Task: estimate the r²SCAN ΔSCF on r²SCAN+rVV10 geometries result for a surface Si atom (bonded to Cl and 3 Si, and to C of the adsorbate; 1.8 Å below the adsorbate-free surface's top heavy atom) beside intact adsorbed CH2 on Si(100)-(2×1):Cl with Cl–Si–Si–Cl dimers (coverage = 0.85/nm2) (remark: at best metastable, as a reacted form is lower).
Answer: Si 2p3/2 binding energy (referenced to the vacuum level of the adsorbate-free surface, calibrated to one measured line) 105.62 eV, Si 2p3/2 chemical shift referenced to the substrate's own Si 2p3/2 line 0.70 eV, Si 2p3/2 CLS in the initial-state approximation, relative to the substrate peak 0.44 eV and final-state contribution to the Si 2p3/2 core-level shift relative to the substrate peak 0.26 eV